With r²SCAN+rVV10, we obtain for a Cl atom (bonded to Sn; accepting an H bond from O; one of 2 alike) of intact adsorbed SnCl2 on (101)-oriented α-cristobalite SiO2 with a single-silanol surface concentration of 4.9 × 10¹⁴ cm⁻² (surface concentration Γ = 0.61 nm⁻²) a d_Cl-Sn of 2.42 Å, a H···A hydrogen-bond length (accepted from O) of 2.31 Å and a perpendicular height above the outermost heavy atom of the adsorbate-free substrate of 1.5 Å.